Calculated properties

Calculations on the Σ5 (310)[001] symmetric tilt grain boundary in bcc W with PBEsol + spin-orbit coupling + Landauer transport (remark: the same calculation in r2SCAN missed its lab check; may not be converged) yield a resistance–area product (RA) of 1.23 fΩ m², an average probability of electron reflection of 49.9 % and a ballistic Landauer conductance per unit area of 0.4045 ×10¹⁵ S/m².